Simulation summary

Crystal; Space group; System; Method; Result
Cs2P3; Fmmm; (111) surface; r2SCAN+rVV10; γ_surf 0.2 J/m^2
Fe2Ge3O8; C2/m; (100) surface; the study of adsorption in HSE06+D4 (starting from r2SCAN's structures); "energy of adsorption of H2O from the D4-corrected HSE06 hybrid functional -0.84 eV; energy of adsorption of NH3 from the D4-corrected HSE06 hybrid functional -1.10 eV; HSE06-D4 relative adsorption energy ΔΔE_ads(H2O − NH3) 0.26 eV"
Ba24Hf5RuO36; P-3; -; DFT-r2SCAN; mean atomic volume 18 Å³ per atom
K2P3; Fddd; (011) surface; DFT-r2SCAN; γ_surf 0.2 J/m^2